Ta2FeZn (space group P4/mmm) by PBEsol → volume 15 Å³ per atom
Ba4BiO6 (space group R-3c), +2.4% biaxial strain in the (10-10) plane by MACE-MPA-0 (machine-learned potential) → volume 20 Å³ per atom
tetragonal CrNi2Al3 (space group P4/mmm), +2% biaxial strain in the (001) plane, other dimensions held by BEEF-vdW (remark: not the ground state) → magnetic moment 0.0 μB per atom
tetragonal Fe4CuAl5 (space group P4/mmm) by PBEsol → density 5.958 g/cm³, mean distance to the nearest neighbour 2.460 Å, lattice constant a 2.872 Å, lattice constant c 14.25 Å, mean distance from the Cu site to its 8 nearest neighbours 2.564 Å
PtB (space group I4/mmm), +1.8% shear strain between [110] and [001] by HSE06 → calculated band gap 0.0 eV
tetragonal YbScRh2Te2 (space group P-4m2), +0.5% biaxial strain in the (001) plane by HSE06 → density of states within about 0.2 eV of the Fermi level 0.379 states/eV per atom
monoclinic Nb2WMo6 (space group C2/m) by SevenNet-l3i5 (machine-learned potential) → formation energy -0.1 eV per atom
cubic MnRhPdGa (space group F-43m) by revTPSS → calculated band gap 0.0 eV
CaCoAgSi2 (space group I-4m2), on the lattice of CaCoCuSi2 by LDA → density of states within about 0.2 eV of the Fermi level 0.710 states/eV per atom, spin polarisation near the Fermi level -1.27 %, largest spin moment on one atom 0.133 μB
modified spinel magnesium orthosilicate, at 5 GPa by revTPSS → calculated band gap 5.0 eV; vs lab value: Mg2SiO4 (forsterite, Pnma) at ambient pressure: optical gap = 7.5 eV (single crystal, onset of absorption, possibly excitonic, band gap may be higher, optical transmission)
monoclinic CsKGe2H6 (space group Pm) by LDA → electron effective mass 0.90 electron masses
triclinic TeSe (space group P1), +1% uniaxial strain along [100], other dimensions held by GLLB-SC (remark: doubtful: the step to a band edge, which was taken from another method's bands, may not hold here) → calculated smallest direct gap 1.490 eV; vs lab value: unstrained Se0.5Te0.5 (alloy, P3121): optical gap = 0.75 eV (approximate, nominal composition, optical absorption)
tetragonal FeCo2Al3 (space group P4/mmm) by r2SCAN → volume 11 Å³ per atom
rhombohedral Cs4CdAs2 (space group R-3m) by PET-OMAD-S+D3(BJ) (machine-learned potential) → bulk modulus 15 GPa
ZrS3 (space group Cmcm), at 4.5 GPa by HSE06+D3 → volume 19 Å³ per atom
BaCF (space group C2/m) by vdW-DF-cx (remark: doubtful: it includes the strain energy of another functional's geometry) → formation energy -2.0 eV per atom
rhombohedral Mg2RhAl3 (space group R-3m), at 5 GPa by r2SCAN → change in volume -4.468 %
monoclinic HfTiTa2Si8 (space group P2) by rev-vdW-DF2 → volume 15 Å³ per atom
rhombohedral CaTl2Se2O8 (space group R-3m) by LAK (remark: doubtful) → electron effective mass 1.18 electron masses
tetragonal RhIn2 (space group I4/mcm) by MACE-MPA-0 (machine-learned potential) → elastic constant C44 39.08 GPa, Poisson's ratio (Hill average) 0.264, longitudinal speed of sound in a polycrystal 3.760 km/s, transverse speed of sound in a polycrystal 2.128 km/s, elastic Debye temperature 256.7 K
V5MnSi2 (space group P-4m2), -0.75% uniaxial strain along [001] by r2SCAN → calculated band gap 0.0 eV
PbCdS2 (space group P3m1), at 0.5 GPa by r2SCAN → calculated band gap 1.4 eV
Ba2NiPtRu2Ge4 (space group P-4m2), +1.5% biaxial strain in the (001) plane by PET-MAD-S 1.6 (machine-learned potential) → energy relative to the unstrained cell 3.366 meV/atom, mean in-plane stress, positive in tension 1.633 GPa
27H-silicon carbide (space group P3m1), -0.5% uniaxial strain along [11-20] by HSE06 → lattice constant a 3.072 Å, lattice constant c 67.88 Å, density 3.250 g/cm³, mean distance to the nearest neighbour 1.878 Å, shortest distance from Si to its first shell of neighbours 1.877 Å, longest distance from Si to its first shell of neighbours 1.890 Å; vs lab value: unstrained SiC (27H, P3m1): a = 3.079, c = 67.996 Å; unstrained SiC (hexagonal, P63mc): density = 3.21 g/cm³ (293 K)